First-principles data

* trigonal PbSnSi2Te6 (No. 149): HSEsol (remark: doubtful: it includes the strain energy of another functional's geometry) enthalpy of mixing ΔH_mix from the P-31m end members SnSiTe3 and PbSiTe3 -23.52 meV per atom